Calculated properties

Within r²SCAN, ScCoInAl4 in #123 is found to have a crystal density of 4.60 g/cm3, an energy above the convex hull of competing phases of 32 meV/atom, a cohesive energy of 4.07 eV/atom and a D(E_F) of 0.28 per eV per atom.
Within a study of an altermagnet's splitting in HSE06 (with r²SCAN's k-mesh correction), KNiVO4 in #33 (remark: from a coarse k-mesh) is found to have a HSE06 mean altermagnetic band splitting of 0.016 eV.
Within HSE, telluronevskite (Bi3TeSe2) is found to have a calculated band gap E_g of 0.00 eV.
Within r²SCAN, 3R-AgNiO2 in R-3m is found to have a crystal density of 7.29 g/cm3 and a cohesive energy of 4.11 eV/atom.